Q: What does SCAN give for Ta6GaPb [Pm-3] (on the lattice of V6GaPb)?
A: The density of states within about 0.2 eV of the Fermi level is 1.084 states/eV per atom.

Task: estimate the DFT-PBEsol result for orthorhombic Pt2NiGe2 [Amm2].
Answer: density of states within about 0.2 eV of the Fermi level 0.421 states/eV per atom

Task: estimate the r²SCAN+rVV10 result for famatinite (Cu3SbS4) (+1.5% biaxial strain in the (001) plane) (remark: doubtful).
Answer: density of states within about 0.2 eV of the Fermi level 0.152 states/eV per atom

Q: What does DFT (LDA) give for monoclinic TaSnS4 [P2/m]?
A: The density of states within about 0.2 eV of the Fermi level is 0.411 states/eV per atom.